With r²SCAN, we obtain for orthorhombic Ge₂Si₈Ta₂W₃ [Fmm2] a density of states within about 0.4 eV of the Fermi level of 0.237 states/eV per atom. Calculations on rhombohedral Al₂CTe [R3m] with PBEsol yield a bulk modulus of 67 GPa. Calculations on the (112̄0) face of rhombohedral B₂NP [R3m] (7.2-Å-thick slab) with rVV10 yield an electron affinity of 4.87 eV. Calculations on SrCu2As2 [I4/mmm] with PBEsol yield a volume of 18.6 Å³ per atom. Calculations on RuFe2Co2Ni [I4mm] with PBEsol yield a volume of 11.1 Å³ per atom. Calculations on the (112̄0) face of θ-NTa [P6̄m2] (7.4-Å-thick slab) with PBE yield a surface energy of 3.09 J/m². Calculations on a nanosheet of rhombohedral GeSb₂Te₄ [R3m] (1 layer thick) with rev-vdW-DF2 (remark: doubtful) yield an electron affinity of 4.38 eV. With PBEsol, we obtain for a Se_As center (site 3 of 3) in trigonal ordered GaAs₀.₅Sb₀.₅ [P3m1] (1 in every 9 substituted) (remark: doubtful) a substitution energy of 0.07 eV.